PBE run on MgIrP2 (R3m, no. 160), pressurized to 1 GPa finished: volume = 20.8 Å³/atom